Formula; System; Functional; Remark; Formation energy (charge +1) [eV]; Formation energy (charge 0) [eV]; Formation energy (charge -1) [eV]; Formation energy (charge -2) [eV]
interstitial O near the orthorhombic Hf0.5Zr0.5O2(100)/amorphous SiO2 interface; 0.2 Å into the orthorhombic Hf0.5Zr0.5O2 from interface 1, bonded to 1 Hf + 2 Zr at charge +1, bonded to 1 Hf + 2 Zr at charge -2, Fermi level at the VBM of orthorhombic Hf0.5Zr0.5O2, against O2 molecules; r2SCAN; "one site in one model; the defect moves or rebonds away from this site; not checked against measurements"; -0.09; 0.88; 2.64; 3.16